Computed values

rev-vdW-DF2 run on reaction SiH3Cl* → SiH2Cl* + H* on Si-terminated Mo3Si(110) precovered with 3.0 CO per nm², slab area 1.35 × 10⁻¹⁴ cm² per cell (remark: not checked against measurements) finished: reaction energy (each species adsorbed separately) = 0.17 eV
r²SCAN on r²SCAN+rVV10 geometries run on hydroxylated monoclinic ZrO2(001), with 7.5 bridging OH per nm², surface Zr atom (bonded to 6 O, and to O of the adsorbate; 1.1 Å below the adsorbate-free surface's top heavy atom) beside reacted acetic acid (split into C2H3O2 (on Zr) and H (on O)), coverage 0.93 per nm² (remark: other products may be lower) finished: Bader charge of Zr (ground state) = 2.69 e, Bader charge of Zr (with the core hole, counting its charge) = 2.75 e
r²SCAN+rVV10//rev-vdW-DF2 run on the reaction Ru(dmpd)* → Ru* + dmpd* on Ru(10-15) precovered with 13.3 O per nm², 1.35 nm² cell, dmpd: 2,4-dimethylpentadienyl (remark: this method puts whole depositions too far uphill; the layer rearranges into a higher form than its reference, and a lower one may exist; the search may have missed a lower arrangement of the layer) finished: reaction energy (each species adsorbed separately) = 0.97 eV
r²SCAN+rVV10//rev-vdW-DF2 run on cyclo-C(C)CHCHCHCH adsorbed on Rh(100) (remark: the same calculation in rev-vdW-DF2 missed its lab check) finished: formation energy (against CH4(g) and H2(g)) = 5.61 eV
harmonic transition-state theory on optB88-vdW//rev-vdW-DF2 run on dissociation step *SiH3SiH2SiH2 → *SiH3SiH2 + *SiH2 on the (0001) facet of Ti5Si3 terminated by both Si and Ti (remark: the same calculation in rev-vdW-DF2 missed its lab check on barriers; the program warned about an electronic state; only an estimate, as no saddle converged) finished: log10 of the backward rate constant in s⁻¹ (300 °C, per site at unit coverages) = -2.4
GGA-PBEsol run on O/Mo(110) (2×1), 0.5 ML in threefold hollow sites, band of the rock of CH3 bonded to N (mixed with the antisymmetric N-C stretch of CH3 bonded to N; the 4th highest in wavenumber of 4 such; one mode per cell) at the reacting site after the step SiMe3(NMe2) → SiMe3* + NMe2*, computational cell 1.1 nm² in area (remark: such values missed their lab check in r2SCAN+rVV10; the product may have lower forms) finished: harmonic wavenumber = 996 cm-1
ωB97M-V//ωB97X-D3(BJ) run on the gas-phase ion-pair formation e⁻ + TeH(hmds) → Te(hmds)⁺ + H⁻ + e⁻, hmds: bis(trimethylsilyl)amido (remark: not checked against measurements) finished: thermochemical threshold energy at 0 K = 9.05 eV
HSE run on hexagonal lanthana, F-for-O substitution neighboring a La monovacancy, charge -3, spin 1/2, on the O site with 4 La at a mean 2.39 Å, about Cs symmetry, nucleus: F with 3 La at 2.48 to 2.49 Å, part of the defect, 2.48 Å from the atom with the most spin (remark: in a test radical the isotropic part was over 25% off the all-electron value) finished: isotropic ¹⁹F hyperfine coupling a = 22.3 MHz, axial ¹⁹F hyperfine coupling b (A∥ = a + 2b) = 26.9 MHz
RPBE//rev-vdW-DF2 run on the reaction TiCpCl3* → TiCpCl2* + Cl* on Al-terminated Al3Ti(110) precovered with 2.9 CH3CH(CH2)CH3 per nm², 1.4 nm² cell (remark: the layer rearranges into a higher form than its reference, and a lower one may exist; the search may have missed a lower arrangement of the layer; it binds differently on the clean surface) finished: energy of the transition state less that on the clean surface, both relative to the gas = 1.51 eV
r²SCAN+rVV10 run on Si40C44H60 model of a-SiC:H at 42 at% H, reaction Si-H + CH3OH → Si-OCH3 + H2 of one molecule with one Si-H bond, at one 1.5 Å bond picked for a low transition state and for a low product, with the attacked Si bonded to 1 H and 3 C, and the leaving H to 1 Si (remark: not checked against measurements; the glass is a bond-switching model) finished: energy of the molecule beside the bond before it reacts (relative to the free gas and the empty glass) = -0.24 eV
LDA on r²SCAN+rVV10 geometries run on a free-standing (001) film of 6 cation layers cut from monoclinic (P21/c) Hf0.5Zr0.5O2, Hf and Zr in alternate planes, 2×1 cell, bare, doped with 2 Lu for Hf and 1 O vacancy per 53 Å² cell, dopants in the middle layers (remark: not checked against measurements) finished: solution energy (taking up bixbyite Lu2O3 and giving off monoclinic HfO2) = 0.489 eV per Lu
LAK on r²SCAN geometries run on a-In–Ga–Zn–O with cation ratio In:Ga:Zn = 1:4:1, O atom (bonded to 1 In and 3 Ga; 3.32 Å from the defect) at interstitial H (charge +1; as a hydroxyl; nearest metals Zn at 2.5 Å, Ga at 2.5 Å, Ga at 2.6 Å, Zn at 2.6 Å and Ga at 2.7 Å) (remark: such values missed their lab check; a learned potential made the glass) finished: quadrupole coupling C_Q of ¹⁷O = 3.83 MHz
r²SCAN-D4/SMD//B3LYP-D4 with no outer waters run on reaction [CuBr(H2O)3] + Br⁻ ⇌ [CuBr2]⁻ + 3 H2O in aqueous solution (remark: the same calculation in ωB97M-V/SMD missed its lab check; the method's mean absolute error on like measurements is 10.1 log units) finished: log10 of the binding constant at 25 °C = 12.5
r²SCAN run on O vacancy with added H near the interface of amorphous Al2O3 on β-Ga2O3(-201), 3.1 Å into the a-Al2O3 from interface 1 (remark: one site in one model; a lower structure may be missing; the passivant doesn't stay bonded at the defect; includes a wider rearrangement of the stack; its depth differs with its charge; not checked against measurements) finished: binding energy (positive if bound) relative to interstitial H 5.3 Å into the amorphous Al2O3 (Fermi level at the VBM of β-Ga2O3) = -0.94 eV, binding energy (positive if bound) relative to interstitial H 5.3 Å into the amorphous Al2O3 (Fermi level at mid-gap of β-Ga2O3) = -0.94 eV
r²SCAN+rVV10 run on free-standing (111) slab of polar orthorhombic (Pca21) HfO2 with 6 cation layers, P along c, +P face capped with 1 OH⁻ and −P face with 1 H⁺, 2 Al substituting Hf plus 1 O vacancy per 45 Å² cell, dopants in the top cation layer of the −P face (remark: not checked against measurements; includes a lasting rearrangement of the host; sensitive to the arrangement of H; the k-mesh can miss a band edge) finished: ionisation energy (polarization's positive face) = 6.52 eV, ionisation energy (polarization's negative face) = 6.91 eV, electron affinity (polarization's positive face) = 2.34 eV, electron affinity (polarization's negative face) = 2.72 eV, calculated band gap (counting any surface states) = 4.2 eV
r²SCAN+rVV10 run on polar o-HfO2 co-doped on the cation sublattice with Ca (6.25%) and Ta (12.5%), σ = 0, single SQS configuration, Hf26Ta4Ca2O64 finished: effective coordination number of Ta = 6.5, mean bond length of Ta = 2.043 Å, effective coordination number of Hf = 6.7, mean bond length of Hf = 2.128 Å, effective coordination number of Ca = 6.7, mean bond length of Ca = 2.284 Å